Computed values

diamond cubic Si in Fd-3m, nitrogen–vacancy pair (V_Si–N_Si), total magnetic moment 1 μB for q = 0 and 0 μB for q = -1 | HISS (remark: the spin is unsure) | mass-weighted displacement ΔQ between charge states 0 and -1: 4.16 amu^½ Å | max. atomic displacement, 0/-1: 0.44 angstrom
PH₃ on clean Ta-terminated θ-TaN(0001), molecular adsorption, coverage 1.12 nm⁻² | r2SCAN+rVV10 (remark: this method missed its lab check; partly dissociated, with a bond stretched by over 18%; the surface is metastable, as it has a lower form; at best metastable, as a reacted form is lower in r2SCAN+rVV10) | adsorption energy E_ads (negative = exothermic): -2.85 eV
wurtzite GaN co-doped with Be (16.7% of cation sites) and Zr (16.7% of cation sites), fully relaxed, single Ga₃₂Be₈Zr₈N₄₈ SQS | HSE (remark: not checked against measurements) | v_L along c at constant D: 7.39 km/s
organosilicate glass (SiCOH) with CH3/Si = 2/3 (Si₂₇C₁₈O₄₅H₅₄ model), one CH4 molecule, bottleneck geometry for a single cell: centre to nearest atom of the empty glass 1.4 Å, shortest guest–glass separation H···H 2.01 Å | r2SCAN on r2SCAN+rVV10 geometries (remark: not checked against measurements; the glass is a bond-switching model; what the saddle joins is unconfirmed; the barrier is only a lower bound for its path; one of the path's saddles is unconfirmed, so the barrier may be too low; a lower path may be missing) | activation energy for permeation, from the gas phase to the top of the easiest path through the glass: 0.66 eV | diffusion barrier (highest point on the lowest-barrier path through the glass, relative to the lowest-energy site): 0.68 eV